Computed values

We ran HSE06+D3 on Cu₂BeGeTe₄ (I-4, No. 82) and found that its enthalpy of formation is -0.21 eV per atom.